Crystal; Space group; Case; Method; Remark; Result
hexagonal La₂O₃; -; substitutional Sn impurity at the La site (Sn_La), charge 0, spin 1/2, about C3v symmetry, nucleus: Sn with 4 O at 2.09 to 2.10 Å, part of the defect and with the most spin; DD-PBE0 on HSE06 geometries; this charge is never the stable one; ∫(ρ↑ − ρ↓) dV over the atom's Voronoi cell 0.436 electrons
Al7BN8; Cm; interstitial C, an ordered alloy; DD-RSH-CAM; "a lower state may be missing; this method missed its lab check"; "(2+/+) defect level above the top of the valence band 3.05 eV; (2+/+) defect level below the bottom of the conduction band 2.84 eV; (+/0) defect level above the top of the valence band 3.40 eV; (+/0) defect level below the bottom of the conduction band 2.50 eV"
aqueous Si-H hydrolysis of the SiGe model cluster SiH(GeH₃)(OH)-H by H2O; -; 3 further explicit waters, in pure water, associative path; ωB97M-V/SMD//B3LYP-D4; this method missed its lab check; "electronic energy of the reactant complex relative to the isolated reactants -30.6 kJ/mol; TS1 electronic energy relative to infinitely separated reactants (Si-O bond forming, 2 H transfers) 44.6 kJ/mol; electronic energy of the adduct intermediate relative to the separated reactants 41.8 kJ/mol; electronic energy at the second saddle point (breaking Si···H bond, transfer of H) with the separated reactants taken as zero 63.8 kJ/mol; E_elec(PC) rel. to isolated reactants -90.9 kJ/mol"
α-PbO₂-type (TiO₂)_16 cell with La occupying 1 and P occupying 1 of the Ti positions; -; lowest arrangement found, stress-free, space group P1; r²SCAN+rVV10; "not checked against measurements; the α-PbO2-type cell is partly reconstructed; the α-PbO2-type cell's phonons weren't tested"; "average La–ligand bond length 2.379 Å; effective number of neighbours coordinating lanthanum 6.6; average Ti–ligand bond length 1.932 Å; effective number of neighbours coordinating titanium 5.2; average P–ligand bond length 1.552 Å; effective number of neighbours coordinating phosphorus 4"
clean Au(111); -; ordered monolayer of the carboxylic acid C12H22O2 (R-COOH → RCOO* + ½ H2, R = undec-10-enyl), 3.92 molecules per nm², 2 per cell; rev-vdW-DF2; "not checked against measurements; without the herringbone reconstruction"; "reaction energy per molecule relative to the uncoated surface and gas-phase molecules (negative = favorable) -0.55 eV; reaction energy per unit area relative to the uncoated surface and gas-phase molecules (negative = favorable) -2.2 eV/nm²; bare-substrate work function 5.49 eV"
amorphous As2Se3; -; one CH4 molecule, at one cell's bottleneck, centred 2.43 Å from the nearest atom of the undisturbed glass, closest contact H to Se 2.44 Å; rev-vdW-DF2 on r²SCAN+rVV10 geometries; "not checked against measurements; a learned potential made the glass; a lower path may be missing"; "energy barrier for permeation from the gas phase to the highest saddle point on the most favourable path through the glass 0.76 eV; energy barrier for diffusion along the easiest path through the glass (highest point minus lowest-energy site) 0.92 eV"
BN; -; primary knock-on nitrogen atom, hexagonal BN structure, bonded to 3 B, 192-atom cell at 0 K, at r2SCAN+rVV10's lattice, kicked about 3° off [-1010], 3° from pointing at a bonded neighbour, on a line that passes 0.1 Å from the B atom 1.4 Å ahead, one trajectory after a recoil of 88.7 eV; r2SCAN meta-GGA; not checked against measurements; trajectory's peak potential energy above that of the defect-free crystal 59.92 eV
Ir(CH2CHCHCH2)Cp adsorbed on Ir(100); -; -; r²SCAN+rVV10//rev-vdW-DF2; the same calculation in rev-vdW-DF2 missed its lab check; "formation energy (against Ir(CH2CHCHCH2)Cp(g)) -1.89 eV; formation energy relative to Ir(s), CH₄(g) and H₂(g) 10.76 eV"
GaN; -; Cd–In defect pair (Cd_Ga–In_Ga), charge 0, spin 1/2, about Cs symmetry, nucleus: Ga with 4 N at 1.94 to 1.95 Å, 4.36 Å from the atom with the most spin, mean of 2 alike; HSE06 hybrid DFT; the isotropic part lacks core polarization; "A_iso(⁶⁹Ga) -10.7 MHz; axial hyperfine coupling constant b of ⁶⁹Ga (with A∥ = a + 2b) 0.72 MHz"
α-AlF₃(011̄2), six-coordinated site; -; reaction AlH2* + F* → Al vacancy + AlH2F(g) at a top Al atom (originally bonded to 6 F), 1.92 nm² cell; RPBE//r²SCAN+rVV10; not checked against measurements; energy change on desorption of the etch product 2.90 eV
one C atom on free-standing graphene with an N-substituted divacancy (4 rim atoms replaced); -; -; rev-vdW-DF2 on r²SCAN+rVV10 geometries; barely checked against measurements; "adsorption energy at the most favorable site (isolated-atom reference, positive if exothermic) 5.64 eV; deepest-site energy referenced to an adatom on the defect-free sheet -4.30 eV"
β-Si₃N₄; -; Si–H defect pair (Si_N–Hᵢ), on the N site with 3 Si neighbours at a mean 1.74 Å, net spin 0 μB at charge 0 and 1 μB at charge -1; HISS; "one charge is never the lowest (negative U); such values missed their lab check"; "lattice relaxation energy in charge state 0, starting from the relaxed structure of charge state -1 1.83 eV; lattice relaxation energy in charge state -1, starting from the relaxed structure of charge state 0 1.05 eV"